LiSiSe<sub>2</sub> [P2/m] by HSE → theoretical band gap 1.99 eV
claudetite (arsenious oxide) by HSE → theoretical band gap 5.00 eV; vs measured: band gap 4.0 eV (monoclinic)